* aqueous Si(OSiH$_{3}$)(GeH$_{3}$)$_{2}$-GeH$_{3}$ + HO$_{2}$⁻ reaction (oxidation at the Si–Ge bond, cluster model of SiGe under native oxide), 3 additional explicit water molecules, 1 M etchant, stepwise oxidation: PBE0-D3(BJ)/SMD//B3LYP-D4 (remark: this method missed its lab check; rough, as its top isn't a saddle; ωB97M-V's barriers for Ge and SiGe are far above those from measured etch rates) Gibbs free energy barrier at 25 °C (largest rise from the reactants or any preceding minimum) 28.7 kJ mol⁻¹, log10 of the per-bond transition state theory rate in s⁻¹ at 25 °C in 1 M etchant 7.8